At the LAK level, cubic MgLu3C (Pm-3m, no. 221) shows an atomic volume of 23 Å³ per atom.

According to PBEsol, rhombohedral Pb2CdSn2S5 (R-3m, no. 166) has an atomic volume of 24 Å³ per atom.

At the SevenNet-0 (machine-learned potential) level, rhombohedral ScInCO (R-3m, no. 166) shows an atomic volume of 14 Å³ per atom.

According to PET-OMat-S (machine-learned potential), tetragonal In3P2Bi (I-4m2, no. 119) has an atomic volume of 31 Å³ per atom.